Calculated properties

## (110)-oriented Al5Ni4Ru surface (P4/mmm), 6.2 Å film
GAM results
calculated band gap: 0.00 eV

## Cu2ZnGeTe4 (I-42m), Co substituting for Zn, 1 in 4
PET-OMat-S+D3(BJ) (machine-learned potential) results
energy of substitution: 1.06 eV